Calculations on the band of the bend of GeH bonded to three Ge (4 modes per cell) at the reacting site after the step PH3(g) → PH2* + H* (at two bonded surface atoms (bare Ge and bare Ge)) on otherwise H-covered Ge(110) (1.4 nm² cell) with r²SCAN+rVV10 (remark: not checked against measurements; this method's intensities are noisy on Si and Ge, and weak ones by twofold or more; the product may have lower forms) yield an IIR per cell (E ⊥ surface) of 1.9 km/mol.

With PBEsol on r²SCAN geometries, we obtain for Cu diffusion via vacancies in tetragonal iridium(IV) oxide [P42/mnm] (substitutional on the Ir site, paired with an Ir vacancy, chemical potentials limited by the elemental phases or spontaneous vacancy formation, competing compounds neglected) (remark: the same calculation in r2SCAN missed its lab check; a structure wasn't relaxed in its final electronic state; diffusion in real samples may be far faster) an activation energy of diffusion with equilibrium vacancies, Ir-rich of 7.46 eV and an activation energy of diffusion with equilibrium vacancies, O-rich of 4.81 eV.

With LAK on r²SCAN geometries, we obtain for a Ga atom (bonded to 4 O; 3.27 Å from the defect) at interstitial H (charge -1; as a hydroxyl; nearest metals Zn at 2.4 Å, In at 2.6 Å, In at 2.6 Å, Zn at 2.8 Å and In at 3.2 Å) in non-crystalline InGaZnO4 (remark: such values missed their lab check; a learned potential made the glass; it may ionize in a larger cell; metals trap two of the electrons, and in HSE06 such forms are almost never as stable as charge +1; includes a lasting rearrangement of the glass) a C_Q(⁷¹Ga) of 15.1 MHz.

With HSE06 on r²SCAN geometries, we obtain for an O atom (bonded to 3 In and 1 Ga; 3.25 Å from the defect) at interstitial H (charge -1; as H on metal; nearest metals In at 1.8 Å, In at 2.2 Å, Ga at 2.3 Å, In at 2.6 Å and Ga at 3.5 Å) in a-In-Ga-O (cation ratio In:Ga = 2:1) (remark: such values missed their lab check; a learned potential made the glass; usually not the lowest form at this charge) a ¹⁷O quadrupole coupling C_Q (eQV_zz/h) of -2.24 MHz.

Calculations on an O atom (bonded to 1 In and 2 Ga at 1.86 to 2.20 Å) in amorphous 1:1:2 indium-gallium-zinc oxide (quenched, defect-free, sample ID 2) with r²SCAN with semicore states (remark: such values missed their lab check; a learned potential made the glass) yield a ¹⁷O quadrupole coupling C_Q (eQV_zz/h) of 4.13 MHz.

With DFT (LDA), we obtain for anatase TiO2 with 1 Ca for Ti and 1 O vacancy in 8 formula units (lowest arrangement found, stress-free, space group Cm, the ideal anatase cell's axes a ≤ b) (remark: not checked against measurements; the anatase cell is probably only metastable; the cell is polar, so this may be a frozen ferroelectric's response; includes local shifts around the defects) an ionic polarization calculated from formal charges of 3.8 μC cm⁻².

Calculations on atomic H adsorbed on Si(111), with one CH3 on each top Si atom (θ = 0.87 nm⁻²) with r²SCAN+rVV10 (remark: the gap nearly closes, so it's sensitive to the cell and method; at best metastable, as a reacted form is lower in r2SCAN+rVV10; a bond of the surface opens) yield a surface distortion energy of 1.75 eV, an interaction term of the adsorption energy, with adsorbate and surface in their deformed geometries of -2.23 eV, an adsorption energy contribution from nonlocal vdW correlation of -0.03 eV, a change in vibrational zero-point energy (ZPE) due to adsorption of 0.17 eV and a highest-frequency harmonic mode of the adsorbate of 1614 cm⁻¹.

Calculations on a two-atom system of uncharged I and Ba in free space (lowest-lying state found, unrestricted orbitals) with scalar-relativistic r²SCAN yield a difference between the numbers of majority- and minority-spin electrons at 0.35 Å of 3, a difference between the numbers of majority- and minority-spin electrons at 0.4 Å of 1, a difference between the numbers of majority- and minority-spin electrons at 0.45 Å of 1, a difference between the numbers of majority- and minority-spin electrons at 0.5 Å of 1, a difference between the numbers of majority- and minority-spin electrons at 0.6 Å of 3 and a difference between the numbers of majority- and minority-spin electrons at 0.7 Å of 1.

Calculations on tetragonal (P42/nmc) Hf0.5Zr0.5O2:Cr with Cr at a cation-site fraction of 18.8% and compensating V_O at an O-site fraction of 4.69% (fully relaxed, single Hf13Zr13Cr6O61 SQS) with r²SCAN+rVV10 (remark: the tetragonal cell is distorted, and is tetragonal only on average) yield an effective coordination of O atoms of 3.3 and an average bond length of O of 2.099 Å.

Calculations on an unsupported 1.81-nm-thick nanosheet with (111) faces, made of cubic ruthenium monoaluminide [Pm-3m] (conduction along [1-21] at 300 K, 21 layers of atoms, each face ending in aluminum) with RPBE on rescaled r²SCAN geometries (remark: not checked against measurements) yield a ballistic conductance per unit width at E − EF = -0.2 eV of 20.6 G₀/nm, a ballistic conductance per unit width at E − EF = -0.1 eV of 20.5 G₀/nm, a ballistic conductance per unit width at E − EF = +0.1 eV of 17.4 G₀/nm and a ballistic conductance per unit width at E − EF = +0.2 eV of 15.3 G₀/nm.

Calculations on the aqueous conversion of [Fe(NH2OH)(H2O)5]²⁺ (octahedral, quintet, ligand bound by 1 O on N, protonated at amine N) to [Fe(NH2OH)(H2O)4]²⁺ (trigonal bipyramidal, quintet, ligand bound by 1 O on N, protonated at amine N) (balanced by liquid water; ligand, in any protonation state: hydroxylamine) with PBE0-D3(BJ)/SMD//B3LYP-D4 with no outer waters (remark: not checked against measurements) yield a change in standard Gibbs free energy at 25 °C of 9.0 kJ/mol.

Calculations on V_O–F complex near the a-Al2O3/a-In3GaZn2O8 interface (1.3 Å into the a-Al2O3 from interface 1) with DFT-HSE06 (remark: one site in one model; a nearby site is lower; a lower state of another sort isn't counted; a lower structure may be missing; not checked against measurements) yield an Eb(F) referenced to F interstitial 4.8 Å inside a-Al2O3, bound > 0, EF = EV of a-In3GaZn2O8 of 2.28 eV, an E_bind (> 0 if bound) relative to interstitial F 4.8 Å into amorphous Al2O3, EF at mid-gap (a-In3GaZn2O8) of 2.28 eV and an E_bind (> 0 if bound) relative to interstitial F 4.8 Å into amorphous Al2O3, EF at CBM (a-In3GaZn2O8) of 2.28 eV.

With DFT-HSE06, we obtain for orthorhombic AlPt2 [Pmma] (crystal structure from r²SCAN, cell edges b, c, a in order of increasing length) a specific Sharvin conductance, (001) plane of 0.109 ×10¹⁵ S/m², a specific Sharvin conductance, (100) plane of 0.144 ×10¹⁵ S/m², a specific Sharvin conductance, (010) plane of 0.149 ×10¹⁵ S/m², a specific Sharvin conductance, (110) plane of 0.152 ×10¹⁵ S/m², a specific Sharvin conductance, (101) plane of 0.114 ×10¹⁵ S/m² and a specific Sharvin conductance, (011) plane of 0.142 ×10¹⁵ S/m².

Calculations on the gas-phase reaction WF6 + cyclo[OSiH2OSiH2] → W(OSiH2OSiH2F)F5 (second reactant: a molecular model of a siloxane ring of two Si; surface modeled: silica) with r²SCAN-D4//ωB97X-D3(BJ) (remark: not checked against measurements) yield an enthalpy change of the reaction at 298 K of -173.7 kJ/mol.

Calculations on a shorted capacitor of wurtzite Al0.67Sc0.33N (0001) between Ru(0001) electrodes (8 cation planes thick, ordered alloy with zigzag chains of the rarer cation, hcp Ru strained to fit the film, abrupt single-domain model) with PBEsol on r²SCAN+rVV10 geometries (remark: the same calculation in r2SCAN+rVV10 missed its lab check; includes any change in the interface's bonding) yield a ΔφBn on switching P from pointing toward the electrode to pointing away from it of -0.30 eV.

Calculations on the splitting of surface-bound MoOCl2 into surface-bound MoCl2 and one oxygen adatom on the (001) face of beta-Mo2N terminated by molybdenum and nitrogen with r²SCAN+rVV10//rev-vdW-DF2 (remark: this method puts whole depositions too far uphill) yield a ΔrE for separately adsorbed species of 0.46 eV.